Calculations on a stack of two identically oriented MgCl₂ monolayers in the AbC BcA arrangement (sites lettered from the bottom, anions in capitals) with HSE06 on r2SCAN+rVV10 geometries (remark: not checked against measurements; the conduction edge is a shallow state that may depend on the vacuum's width) yield an E_CBM(Γ) − E_vac (top side) of -1.790 eV, a layer-projected weight of the conduction band minimum (CBM) on layer 1 from the bottom of 50 % and a layer-projected weight of the conduction band minimum (CBM) on layer 2 from the bottom of 50 %.